{"compound": "ZrSiGe", "space_group": "Pm, monoclinic", "method": "HISS", "density of electronic states g(E) within roughly 0.4 eV on either side of the Fermi level [states/eV per atom]": 0.237, "energy of mixing ΔE_mix (reference states: ZrSi₂ and ZrGe₂, both in space group Cmcm) [meV atom⁻¹]": 14.91}
{"compound": "InCuFe₂Se₄", "space_group": "I4̄2m, tetragonal", "system": "Zn-on-In substitution, 1-in-4 replacement", "method": "HSE06", "remark": "doubtful: the run may have ended in a false, metastable or unconverged electronic or spin state", "calculated largest spacing between adjacent energy levels near the Fermi level [eV]": 1.651, "calculated energy gap between occupied and unoccupied states [eV]": 0.000}
{"compound": "ZrPt₆Cu", "space_group": "P4/mmm, tetragonal", "method": "r2SCAN", "V/N [Å^3/atom]": 15.4}
{"compound": "KTaO3", "space_group": "R-3", "system": "(10-11) surface, 13.6 Å film", "method": "HSE06", "mean nearest-neighbour (NN) spacing [angstrom]": 2.056, "z_max − z_min of the slab's atomic positions [angstrom]": 13.42, "separation of the closest pair of atoms [angstrom]": 1.778}
{"compound": "Ir₃Zn", "space_group": "P6̄m2, hexagonal", "system": "neutral vacant Zn site, 36-site supercell", "method": "r2SCAN", "average outward breathing displacement of the defect's nearest neighbours [angstrom]": -0.046, "largest displacement of a host atom [angstrom]": 0.099}
{"compound": "Ca₂FeIrO₆", "space_group": "C2/m, monoclinic", "system": "Sn-on-Ir substitution, 1-in-4 replacement", "method": "r2SCAN", "remark": "not the ground state; doubtful", "density of electronic states g(E) within roughly 0.4 eV on either side of the Fermi level [states/eV per atom]": 0.209, "spin polarization around the Fermi energy [%]": 83.70, "net μ_spin per cell [μ_B]": 13, "maximum atom-resolved spin moment [μ_B]": 3.915}
{"compound": "Pb₅S₄Te", "space_group": "Immm, orthorhombic", "system": "neutral vacant Pb site (site 1 of 3), vs. pure elements, 30 atoms/cell", "method": "BLYP", "remark": "doubtful: it includes the strain energy of another functional's geometry", "ΔE_f [eV]": 1.47}
{"compound": "Mo₃WS₈", "space_group": "Imm2, orthorhombic", "method": "PBEsol+DMFT", "calculated bandgap [eV]": 0.87}
{"compound": "NiCu₃Ru₅", "space_group": "Imm2, orthorhombic", "method": "r2SCAN", "calculated bandgap [eV]": 0.00}
{"compound": "Sc₃Rh₄Zn", "space_group": "R3̄m, rhombohedral", "system": "(101̄0) surface plane, t_film = 5.1 Å", "method": "HSE06", "calculated bandgap [eV]": 0.00}
{"compound": "CoPtZn₂", "space_group": "Fm3̄m, cubic", "method": "PET-OMat-S (machine-learned potential)", "longitudinal wave velocity of the polycrystalline aggregate [km/s]": 4.441, "shear sound speed (polycrystalline) [km/s]": 2.094, "θ_D from the mean sound velocity [K]": 295.9}
{"compound": "AgAuCuGa₂", "space_group": "Fmm2, orthorhombic", "method": "BEEF-vdW", "density of electronic states g(E) within roughly 0.4 eV on either side of the Fermi level [states/eV per atom]": 0.296}
{"compound": "Sn4S5SeTe2", "space_group": "Pm", "system": "Br substituting for S (site 5 of 5), 1 in 10", "method": "HSE06+D3(BJ)", "density of electronic states g(E) within roughly 0.4 eV on either side of the Fermi level [states/eV per atom]": 0.177}
{"compound": "Lu₂TiO₅", "space_group": "Cmcm, orthorhombic", "system": "(001) surface plane, t_film = 15.4 Å", "method": "HSE06", "calculated E_g^dir [eV]": 4.509}
{"compound": "AlGa₃S₄I₄", "space_group": "Cm, monoclinic", "method": "rVV10", "B_0 [GPa]": 21}
{"compound": "orthorhombic YNiO₃ perovskite", "system": "(001) surface plane, t_film = 5.1 Å", "method": "HSE06", "valence band maximum below the vacuum level [eV]": 6.94}